MnGe2O6 (P42/mnm) (start: r²SCAN) was studied in DFT (r2SCAN), where its r²SCAN bandgap before the G₀W₀ correction equals 1.72 eV.

Within DFT (r2SCAN), MnFe2TiO6 (R3) (start: r²SCAN) is found to have a r²SCAN bandgap before the G₀W₀ correction of 0.77 eV.

Within DFT (r2SCAN), MnCuO3 (#2) (start: r²SCAN) is found to have a r²SCAN bandgap before the G₀W₀ correction of 0.17 eV.